formula, symmetry, system, theory, remark, result
amorphous In-Ga-Zn-O (In:Ga:Zn = 1:4:1), -, "Zn atom (bonded to 5 O; 3.84 Å from the defect) at an O vacancy with one H 2.0 Å away (charge -1; as H on metal; the missing O was bonded to 1 In and 2 Ga; the metals nearest to the vacant site are Ga at 1.5 Å, In at 1.6 Å, Ga at 2.3 Å, Ga at 3.3 Å and Zn at 3.6 Å)", HSE06 on r2SCAN geometries, "such values missed their lab check; a learned potential made the glass; metals trap two of the electrons, and in HSE06 such forms are almost never as stable as charge +1", quadrupole coupling C_Q of ⁶⁷Zn -17.0 MHz
"Al(CH3)Cl2* → Al(CH3)Cl* + Cl*, Al/Cu-terminated θ-CuAl2(101)", -, -, r2SCAN+rVV10//rev-vdW-DF2, this method puts whole depositions too far uphill, reaction energy (each species adsorbed separately) 0.01 eV
ligand-exchange pathway from TaCl5 + GeH4 to TaHCl4 + GeH3Cl in the gas phase, -, -, transition-state theory with Eckart tunneling on r2SCAN-D4//ωB97X-D3(BJ), not checked against measurements, "log10 of the rate constant in cm³ molecule⁻¹ s⁻¹ (100 °C, high-pressure limit) -26.2; log10 of the rate constant in cm³ molecule⁻¹ s⁻¹ (200 °C, high-pressure limit) -23.4; log10 of the rate constant in cm³ molecule⁻¹ s⁻¹ (300 °C, high-pressure limit) -21.5; log10 of the rate constant in cm³ molecule⁻¹ s⁻¹ (400 °C, high-pressure limit) -20.2"
1T-HfS2, P-3m1, Ti atom occupying a Hf lattice site, r2SCAN+rVV10, -, "unpaired electrons (charge 0) 0.0; unpaired electrons (charge -1) 1; local moment on the Ti atom (charge -1, in its PAW sphere) 0.69 μB"